With PET-OMAD-S (machine-learned potential), we obtain for Ge$_3$P$_4$ (P6$_3$/m, No. 176) a ΔE$_f$ of 0.2 eV atom⁻¹.
Calculations on a neutral O vacancy (next to 1 Hf and 2 Ti) in HfTi2GeO8 (C222) (36-atom cell, from the pure elements) with SevenNet-l3i5 (machine-learned potential) yield a defect formation enthalpy ΔH$_f$ of 5.2 eV.
With SCAN, we obtain for a B1 PbSe(001) slab (18.3 Å film) (remark: doubtful: it includes the strain energy of another functional's geometry) a γ$_{surf}$ of 0.2 J m-2.
With MACE-MPA-0 (machine-learned potential), we obtain for a B20 MnSi(001) slab (P2$_1$3, No. 198) (6.7 Å film) a γ$_{surf}$ of 2.0 J m-2.
With PET-OMat-S (machine-learned potential), we obtain for V$_{\mathrm{Se}}^{0}$ in Mg$_4$S$_2$SeTe (Cmmm, No. 65) (32-atom cell, from the pure elements) a defect formation enthalpy ΔH$_f$ of 3.9 eV.
With GGA-PBEsol, we obtain for a TiSiC$_2$(11-20) slab (P6$_3$mc, No. 186) (8.0 Å film) (remark: doubtful: it includes the strain energy of another functional's geometry) a γ$_{surf}$ of 2.0 J m-2.
With GGA-PBE, we obtain for Ge substituting for Si in Ir2ZnSi2 (P-3m1) (8.33% Ge) a cell length a of 4.061 Å, a unit-cell parameter c of 5.328 Å, a ⟨d$_{NN}$⟩ (dopant site, 4-fold coordination) of 2.529 Å and a relative change in volume per atom of -0.095 %.
Calculations on a ZrTi$_4$N$_5$(001) slab (Immm, No. 71) (15.2 Å film) with GGA-PBEsol yield a theoretical band gap E$_g$ of 0.0 eV.
With PBE+D3(BJ), we obtain for V$_{\mathrm{S}}^{0}$ (site 4 of 5) in Mo$_4$S$_5$SeTe$_2$ (P3m1, No. 156) (36-atom cell, from the pure elements) a defect formation enthalpy ΔH$_f$ of 3.4 eV.
Calculations on a two-dimensional crystal of GeSiP$_2$ (Cm, No. 8) (2 layers) with PBE+D3 (remark: doubtful) yield an E$_{vac}$ − E$_{CBM}$ of 3.9 eV.
With GGA-PBEsol, we obtain for ZnSiN$_2$ (R-3m, No. 166) a volume per atom of 9 Å^3/atom.
Calculations on a ThCr2Si2-type SrCo$_2$P$_2$(101) slab (3.5 Å film) with GGA-PBEsol yield a largest single-site spin moment (m$_{max}$) of 0.637 Bohr magnetons.
Calculations on Co$_{\mathrm{Mn}}$ (8-fold site) in hexagonal Mn$_5$Si$_3$ (10% Co) with WC yield an electronic density of states near the Fermi level (within about 0.4 eV) of 1.023 states/eV per atom, a spin polarisation in the vicinity of the Fermi level of -15.61 %, a total spin moment per cell of 18.49 Bohr magnetons and a largest single-site spin moment (m$_{max}$) of 2.498 Bohr magnetons.
With PET-OMat-S (machine-learned potential), we obtain for Mn$_3$ZnCo$_2$Ga$_2$N$_2$ (Fmmm, No. 69) a volume per atom of 11 Å^3/atom.
With GGA-PBEsol, we obtain for a PdNiSi$_2$(010) slab (Pmc2$_1$, No. 26) (5.8 Å film) a work function φ of 4.3 eV.
Calculations on Ni$_{\mathrm{Cr}}$ in a sheet of CrOCl (1 in 8) with GGA-PBEsol (remark: doubtful) yield a total spin moment per cell of 18 Bohr magnetons and a largest single-site spin moment (m$_{max}$) of 2.278 Bohr magnetons.
Calculations on the (100) surface of GaAl2As3 (Imm2) (8.1 Å film) with DFT-LDA yield an E$_{vac}$ − E$_{CBM}$ of 4.2 eV.
With GGA-PBEsol, we obtain for B substituting for C in TaNbC2 (R-3m) (1 in 14) a cell length a of 3.149 Å, a unit-cell parameter c of 15.43 Å, a ⟨d$_{NN}$⟩ (dopant site, 6-fold coordination) of 2.246 Å and a relative change in volume per atom of 0.570 %.
Calculations on Tl$_2$Al$_2$P$_2$SbAs (Pm, No. 6) with GGA-PBEsol yield an electronic density of states near the Fermi level (within about 0.4 eV) of 0.146 states/eV per atom and an E$_{mix}$ (ref. TlAlPAs and TlAlPSb, both P3m1) of 7.035 meV atom⁻¹.
Calculations on O substituting for N in HfZrN2 (P-6m2) (under -1.2% of biaxial strain in the (0001) plane, 5.56% O) with DFT-LDA yield an electronic density of states near the Fermi level (within about 0.4 eV) of 0.260 states/eV per atom.
With rSCAN, we obtain for Li$_{\mathrm{i}}^{0}$ in GeSi$_3$O$_8$ (Cmmm, No. 65) (24-atom cell, from the pure elements) (remark: doubtful: it includes the strain energy of another functional's geometry) a defect formation enthalpy ΔH$_f$ of 3.0 eV.
With GGA-PBE, we obtain for a Cd$_2$PCl(11-20) slab (P3m1, No. 156) (6.5 Å film) an ionization potential of 5.4 eV.
With PBE+D4, we obtain for a Cd$_2$SSe(11-20) slab (R3m, No. 160) (6.3 Å film) an ionization potential of 5.7 eV.
With GGA-PBEsol, we obtain for Na$_2$Cd$_3$SeS$_3$ (R3m, No. 160) a reciprocal of the direction-averaged inverse hole effective mass of 0.439 mₑ and an E$_{mix}$ (ref. Na$_2$Cd$_3$S$_4$ and Na$_2$Cd$_3$Se$_4$, both P-43m) of 0.458 meV atom⁻¹.